{"formula": "ordered Ta₀.₅Nb₀.₅C (001) surface", "sg": "I4₁/amd", "case": "4.4 Å film", "xc": "vdW-DF", "average DOS within approximately ±0.2 eV of the Fermi level [states/eV per atom]": 0.355}
{"formula": "PrSn2", "sg": "Cmmm", "xc": "r2SCAN", "average DOS within approximately ±0.2 eV of the Fermi level [states/eV per atom]": 0.994, "spin polarisation of the electronic states near the Fermi level [%]": 48.39, "largest local magnetic moment (spin contribution) [Bohr magnetons]": 2.227}
{"formula": "ScSnY", "sg": "P4/nmm", "xc": "r2SCAN", "average DOS within approximately ±0.2 eV of the Fermi level [states/eV per atom]": 0.718}
{"formula": "TaAl", "sg": "I41/amd", "case": "(001) surface, 10.7 Å film", "xc": "optB88-vdW", "average DOS within approximately ±0.2 eV of the Fermi level [states/eV per atom]": 0.571}
{"formula": "InIrO₄ (001) surface", "sg": "P2/c", "case": "5.3 Å film", "xc": "LDA (VWN)", "average DOS within approximately ±0.2 eV of the Fermi level [states/eV per atom]": 0.652}
{"formula": "Ga₃Mg₂Pd₂ (001) surface", "sg": "C2/m", "case": "12.4 Å film", "xc": "r²SCAN+SOC", "remark": "doubtful", "average DOS within approximately ±0.2 eV of the Fermi level [states/eV per atom]": 0.333}
{"formula": "CoNiTa", "sg": "I4mm", "xc": "r2SCAN", "average DOS within approximately ±0.2 eV of the Fermi level [states/eV per atom]": 0.802, "mean Fermi speed [10⁵ m/s]": 2.217, "spin polarisation of the electronic states near the Fermi level [%]": -47.73, "largest local magnetic moment (spin contribution) [Bohr magnetons]": 1.116}
{"formula": "Ta3Au", "sg": "P4/mmm", "xc": "mBEEF", "average DOS within approximately ±0.2 eV of the Fermi level [states/eV per atom]": 0.832, "mean Fermi speed [10⁵ m/s]": 3.961}
{"formula": "Ta₂Te₃", "sg": "C2/m", "case": "nanosheet, 1 layer", "xc": "PBEsol", "average DOS within approximately ±0.2 eV of the Fermi level [states/eV per atom]": 0.407}
{"formula": "Ca₂InIr₂ (100) surface", "sg": "P4/mbm", "case": "10.3 Å film", "xc": "LDA", "average DOS within approximately ±0.2 eV of the Fermi level [states/eV per atom]": 0.501}
{"formula": "AlGa₂Zr₆", "case": "(101̄0) thin film, about 13 Å thick (on the ordered crystal's own axes), with Si for the outermost Ga", "xc": "N12", "average DOS within approximately ±0.2 eV of the Fermi level [states/eV per atom]": 1.296}
{"formula": "Ni₃P (001) surface", "sg": "Cmcm", "case": "13.1 Å film", "xc": "r2SCAN", "average DOS within approximately ±0.2 eV of the Fermi level [states/eV per atom]": 0.575}
{"formula": "In₃Ir₂TiZr₂ (010) surface", "sg": "Amm2", "case": "12.9 Å film", "xc": "HISS", "average DOS within approximately ±0.2 eV of the Fermi level [states/eV per atom]": 0.482}
{"formula": "RhPd5", "sg": "P4/mmm", "case": "(101) surface, 8.0 Å film", "xc": "r2SCAN", "average DOS within approximately ±0.2 eV of the Fermi level [states/eV per atom]": 2.061}
{"formula": "Al₄MgPd₅", "sg": "P4/mmm", "xc": "r²SCAN+D3(BJ)", "average DOS within approximately ±0.2 eV of the Fermi level [states/eV per atom]": 0.332}
{"formula": "Ag₇Pd₂ (0001) surface", "sg": "P3̄1m", "case": "20.8 Å film", "xc": "MS1", "average DOS within approximately ±0.2 eV of the Fermi level [states/eV per atom]": 0.322}
{"formula": "Pd₂S₂Y₇ (010) surface", "sg": "Imm2", "case": "22.3 Å film", "xc": "HSE06", "average DOS within approximately ±0.2 eV of the Fermi level [states/eV per atom]": 0.769}
{"formula": "NiV (110) surface", "sg": "P4/mmm", "case": "10.6 Å film", "xc": "r2SCAN", "average DOS within approximately ±0.2 eV of the Fermi level [states/eV per atom]": 1.127}
{"formula": "LaPt", "case": "(110) thin film, about 13 Å thick, with Sm for the outermost La", "xc": "r2SCAN", "average DOS within approximately ±0.2 eV of the Fermi level [states/eV per atom]": 0.903, "spin polarisation of the electronic states near the Fermi level [%]": 41.16, "largest local magnetic moment (spin contribution) [Bohr magnetons]": 5.599}
{"formula": "ZrVSe4", "sg": "P2/m", "case": "sheet, 2 layers", "xc": "rVV10", "average DOS within approximately ±0.2 eV of the Fermi level [states/eV per atom]": 0.506, "spin polarisation of the electronic states near the Fermi level [%]": 80.52, "largest local magnetic moment (spin contribution) [Bohr magnetons]": 1.234}
{"formula": "Ag₃Sn (0001) surface", "sg": "P6₃/mmc", "case": "9.5 Å film", "xc": "WC", "average DOS within approximately ±0.2 eV of the Fermi level [states/eV per atom]": 0.259}
{"formula": "B₂Ni₅Zr (010) surface", "sg": "Immm", "case": "15.2 Å film", "xc": "HISS", "average DOS within approximately ±0.2 eV of the Fermi level [states/eV per atom]": 0.262}
{"formula": "In₆LaRh₄ (001) surface", "sg": "I4̄2m", "case": "14.9 Å film", "xc": "BEEF-vdW", "average DOS within approximately ±0.2 eV of the Fermi level [states/eV per atom]": 0.526}
{"formula": "Ag₃Al₂Cu (110) surface", "sg": "P4mm", "case": "4.3 Å film", "xc": "PBEsol", "remark": "doubtful", "average DOS within approximately ±0.2 eV of the Fermi level [states/eV per atom]": 0.425}
{"formula": "AgSbSn₂ (112̄0) surface", "sg": "R3̄m", "case": "8.4 Å film", "xc": "SCAN+rVV10", "remark": "doubtful", "average DOS within approximately ±0.2 eV of the Fermi level [states/eV per atom]": 0.468}
{"formula": "Sc4Rh2Ga", "sg": "R-3m", "xc": "r2SCAN", "average DOS within approximately ±0.2 eV of the Fermi level [states/eV per atom]": 0.522}
{"formula": "CrIr₂Rh (100) surface", "sg": "I4̄m2", "case": "7.5 Å film", "xc": "r²SCAN+rVV10", "average DOS within approximately ±0.2 eV of the Fermi level [states/eV per atom]": 1.181, "spin polarisation of the electronic states near the Fermi level [%]": 35.68, "largest local magnetic moment (spin contribution) [Bohr magnetons]": 3.521}
{"formula": "BaPt4Si4", "sg": "I4/m", "xc": "PBEsol", "average DOS within approximately ±0.2 eV of the Fermi level [states/eV per atom]": 0.286}
{"formula": "Mn2FeGa", "sg": "Fm-3m", "case": "(110) surface, 8.2 Å film", "xc": "rVV10", "average DOS within approximately ±0.2 eV of the Fermi level [states/eV per atom]": 1.446, "spin polarisation of the electronic states near the Fermi level [%]": 19.26, "largest local magnetic moment (spin contribution) [Bohr magnetons]": 2.977}
{"formula": "Au₂Nb (112̄0) surface", "sg": "P6/mmm", "case": "6.9 Å film", "xc": "r²SCAN+SOC", "average DOS within approximately ±0.2 eV of the Fermi level [states/eV per atom]": 0.878}
{"formula": "AgAu₃ (112̄0) surface", "sg": "P6̄m2", "case": "7.1 Å film", "xc": "LDA", "remark": "doubtful", "average DOS within approximately ±0.2 eV of the Fermi level [states/eV per atom]": 0.394}
{"formula": "Ta5Nb4Pt", "sg": "P4/mmm", "case": "(101) surface, 9.6 Å film", "xc": "r²SCAN+SOC", "average DOS within approximately ±0.2 eV of the Fermi level [states/eV per atom]": 0.939}